DFT-PBEsol run on OH/H-terminated Ge(100)-(2×1) (one of each per dimer, all OH on the same side of the dimer row), band of the Hf-N stretch of N bonded to two C and Hf (mixed with the N-C stretch of CH2 bonded to C and N; the 2nd highest in wavenumber of 3 such; one mode per cell) at the reacting site after the step O-H* + Hf(NEtMe)4 → O-Hf(NEtMe)3* + HNEtMe, 1.3 nm² cell (remark: not checked against measurements; the product may have lower forms) finished: infrared intensity (per cell, field normal to the surface) = 0.1 km/mol
r2SCAN+rVV10 run on (110)-oriented silicon with hydrogen surface termination outside the reaction site, band of the symmetric C-H stretch of CH3 bonded to Si (one mode per cell) at the reacting site before the step SiH2CH3* → SiH* + CH4(g) (at two bonded surface atoms (Si-SiH2CH3 and Si-H)), 1.3 nm² cell (remark: not checked against measurements) finished: infrared intensity (per cell, field normal to the surface) = 2.7 km/mol